Computed values

Compound	Symmetry	Case	Theory	Mean density of states in a window of roughly ±0.2 eV centred on EF [states/eV per atom]
Ir1 Si2 Ti2	C2/m	(010) surface, film 5.8 angstroms in thickness	r²SCAN	1.000
Ag3 Sn4	C2/m	(001) surface, film 5.5 angstroms in thickness	r²SCAN	0.506